DFT results

Q: What does DFT-r2SCAN give for FeGdO6PbTi (No. 7)?
A: The energy of formation is -2.60 eV/atom.